Calculated properties

Crystal, Symmetry, Case, Theory, Remark, Result
Nb₄Ba₅LiO₁₅, R-3m, "W_Nb (3-fold site), sublattice concentration 1/4", HSE06 hybrid DFT, -, density of states within about 0.4 eV of the Fermi level 0.146 states/eV per atom
Ba2Au4Zn3Ga, P-4m2, -, HSE06 hybrid DFT, -, density of states within about 0.4 eV of the Fermi level 0.397 states/eV per atom
CoAuF₆, -, "V_Au⁰ in a sheet, 32-atom cell, chemical potentials of the pure elements", DFT (PBEsol), -, formation energy 1.58 eV
SnPdAg₂, P-6m2, "(11-20)-oriented surface, 9.0 Å thick film", HLE17, -, work function 4.69 eV
L12 Pd₃Ti, -, "Sn_Ti, sublattice concentration 1/8", r2SCAN meta-GGA, -, substitution energy 0.67 eV
ordered TaMo₀.₅W₀.₅S₄, Pmm2, -, r2SCAN+D3(BJ), -, bulk modulus 58 GPa
SrI2, Pbca, "(010) surface, 15.2 Å film", HSE06 hybrid DFT, -, electron affinity 2.57 eV
Al₃NiPtRu, P4mm, "Ni_Pt⁰, 24-atom cell, chemical potentials of the pure elements", SOGGA, doubtful: it includes the strain energy of another functional's geometry, formation energy 0.77 eV